First-principles data

Calculations on the perovskite phase of GdScO3 ((110)-oriented film under 0% biaxial strain, space group P-1) with LDA (remark: not checked against measurements) yield a strain energy relative to the stress-free cell of 24.6 meV per formula unit and a mean in-plane stress (positive if tensile) of -0.6 GPa.